First-principles data

According to r2SCAN meta-GGA, Zn$_2$SnO$_4$ (P$_{4122}$) with Zr at 3.12% of the Zn positions and a dopant density of 7.7×10^20 cm^-3 (r2SCAN cell dimensions of the dopant-free crystal, periodic neutral dopants on 6-coordinate sites with O ligands, local point group 2, spin-orbit effects excluded) (remark: the same calculation in HSE06 missed its lab check; another form is close in energy, and other methods may prefer it) has a theoretical change in the band gap on doping (between the host-like band edges) of -0.029 eV.
According to r2SCAN meta-GGA, monoclinic (P21/c) Hf0.5Zr0.5O2 with Sc on 6.25% of the cation sites and P on 6.25% of the cation sites (stress-free, one quasi-random Hf14Zr14Sc2P2O64 cell) has a mean static permittivity (at fixed strain) of 19.1, a lowest principal static permittivity (at fixed strain) of 16.3, a middle principal static permittivity (at fixed strain) of 18.9 and a highest principal static permittivity (at fixed strain) of 22.1.
At the HSE06 hybrid DFT level, the Ti$_{\mathrm{Al}}$ defect in ordered AlSb$_{0.125}$As$_{0.875}$ in F$\bar{4}$3m (ordered-alloy host, Wyckoff position 16e, coordinated by 4 As atoms (mean bond length 2.48 Å)) (remark: less sure for a partly filled d or f shell; this method missed its lab check) shows a transition level above valence band (+1/0) of 0.30 eV, a transition level below conduction band (+1/0) of 1.37 eV, a transition level above valence band (0/-1) of 1.37 eV and a transition level below conduction band (0/-1) of 0.29 eV.
According to DD-PBE0 on HSE06 geometries, a Si$_{\mathrm{Al}}$-N$_{\mathrm{i}}$ pair in 2H-AlN (charge +1, spin 1/2, about Cs symmetry, nucleus: Al with 4 N at 1.86 to 1.88 Å, 2.9 Å from the atom with the most spin) has a quadrupole coupling eQVzz/h of ²⁷Al of 7.03 MHz and a net spin on the atom (in its Voronoi cell) of 0.000 electrons.
At the PBEsol ΔSCF on HSE06 geometries level, an O atom (bonded to 2 Si at 1.63 Å and 1 Hf at 2.79 Å; 4.2 Å from the defect's centre; 1.7 Å into the amorphous SiO2 from the interface) at an O vacancy (charge +2; 0.6 Å into the amorphous SiO2 from the interface) in a stack of layer of (001)-oriented m-HfO$_2$ with an amorphous SiO$_2$ underlayer (remark: atoms' shifts narrowly missed their lab check; one small model of the interface; includes this model's interface dipole) shows a core-level O 1s binding-energy shift (relative to the mean line inside the monoclinic HfO2 without the defect) of 2.27 eV, an initial-state part of the O 1s shift (relative to the mean line inside the monoclinic HfO2 without the defect) of 0.95 eV and a final-state (screening) part of the O 1s shift (relative to the mean line inside the monoclinic HfO2 without the defect) of 1.32 eV.
At the r2SCAN+rVV10 level, one CO2 molecule in GeSe$_2$ in non-crystalline form (at the TS, bottleneck of one cell, d(center–nearest atom) = 2.62 Å in the unperturbed host, guest–host d$_{min}$ = 2.85 Å for O···Se) (remark: a learned potential made the glass; the top is approximate, as no saddle converged) shows a Bader charge of the molecule of -0.06 e, a longest bond length in the molecule of 1.171 Å, a largest displacement of an atom of the glass of 0.47 Å and a strain energy of the glass of 0.26 eV.
According to rev-vdW-DF2, an ordered monolayer of the thiol C6H5F9S (R-SH → RS* + ½ H2, R = 1H,1H,2H,2H-perfluorohexyl) on clean Rh(111) single-crystal surface (areal density 3.22 nm⁻², 2-molecule supercell) (remark: this kind of calculation missed its lab check; such changes were mostly too negative) has a change in work function on coating of -0.15 eV.
At the RPBE//rev-vdW-DF2 level, the reaction AlH3(N(CH3)3)* → AlH3* + N(CH3)3* on Ir(111) precovered with 1.9 hfac per nm² (1.61 nm² cell, hfac: hexafluoroacetylacetonate) (remark: it may split as it lands; the barrier may be too high, as the path starts above the reactants' lowest state; only an estimate, as no saddle converged; further bonds break past the saddle) shows an activation barrier from the adsorbed reactant of 2.46 eV.
According to optB88-vdW//rev-vdW-DF2, SiH$_3$N(CH$_3$)$_2$ on IrSi(011) (axes b < a < c), Si termination, precovered with 5.1 F per nm² (1.57 nm² surface supercell) (remark: the same calculation in rev-vdW-DF2 missed its lab check on clean surfaces; it may split as it lands) has an adsorption energy (negative if bound) of -1.25 eV.
At the LAK on r2SCAN geometries level, an O atom (bonded to 2 Ga and 2 Zn; to 2 Ga and 1 Zn without the defect; 3.94 Å from the defect) at an O vacancy with one H 2.8 Å away (charge -1; as H on metal; the missing O was bonded to 1 Ga and 2 Zn; the metals nearest to the vacant site are Zn at 1.5 Å, Ga at 1.6 Å, Zn at 1.9 Å, Zn at 3.2 Å and Zn at 3.5 Å) in gallium zinc oxide (amorphous, 1 Ga per 5 Zn) (remark: such values missed their lab check; a learned potential made the glass; metals trap two of the electrons, and in HSE06 such forms are almost never as stable as charge +1) shows a quadrupole coupling C_Q of ¹⁷O of 2.93 MHz.
At the r2SCAN-D4/SMD//B3LYP-D4 level, the aqueous cleavage of the Si-Si bond of SiF3-SiH2CH3 (a cluster model of carbon-doped silicon) by HF (3 added explicit waters, c(etchant) = 1 mol/L, along the associative path) (remark: this method missed its lab check) shows a Gibbs energy of the reactant complex relative to the separated reactants (25 °C) of 26.4 kJ/mol, a Gibbs energy of the first transition state relative to the separated reactants (Si-F forms and H transfer, 25 °C) of 22.7 kJ/mol, a Gibbs energy of the intermediate relative to the separated reactants (adduct, 25 °C) of 9.9 kJ/mol, a Gibbs energy of the second transition state relative to the separated reactants (Si-Si breaks and 2 H transfers, 25 °C) of 102.7 kJ/mol and a Gibbs energy of the product complex relative to the separated reactants (25 °C) of -106.0 kJ/mol.
According to r2SCAN meta-GGA, C on N's site with added H near the interface of pseudomorphic Al0.25Ga0.75N on GaN(0001) (4.2 Å from the Al$_{0.25}$Ga$_{0.75}$N/Ga-face GaN(0001) interface (interface 1), on the GaN side) (remark: one site in one model; one charge is only metastable; the passivant doesn't stay bonded at the defect; the same calculation in HSE06 missed its lab check) has a transition level above valence band of GaN (+1/0) of -0.68 eV.